DFT results

harmonic transition-state theory on r2SCAN+rVV10//rev-vdW-DF2 run on reaction AlH3(N(CH3)3)* → AlH3* + N(CH3)3* on Al/Co-terminated CoAl(110) precovered with 14.3 Al per nm², supercell area of 0.91 nm² (remark: the same calculation in rev-vdW-DF2 missed its lab check on clean surfaces' barriers; the slab's lower magnetic state isn't used; may be too fast, as any rise to the separated fragments isn't counted) finished: log10 k_f(200 °C) in s⁻¹ = 5.3, log10 k_f(300 °C) in s⁻¹ = 6.8, log10 k_f(400 °C) in s⁻¹ = 8.0, base-10 logarithm of the reactive sticking coefficient at 300 °C = 0.0
r2SCAN on r2SCAN+rVV10 geometries run on amorphous Al2O3 surface at a coverage of 7.2 OH per nm², Ta atom (in C16H41N4Ta; bonded to 4 N, and to O of the surface) of reacted Ta(NtBu)(NEt2)3 (turned into C16H41N4Ta (with H2 from the slab, on O)), adsorbate coverage of 0.45 per nm² (remark: one small patch, and a learned potential made the glass; the surface is metastable, as it has a lower form; other products may be lower) finished: initial-state Bader charge of Ta (no core hole) = 2.50 e, Bader atomic charge q(Ta) in the core-hole final state, hole charge counted = 2.28 e, Bader electron gain ΔN of the adsorbate in response to core ionization (overestimates the transferred charge) = 0.22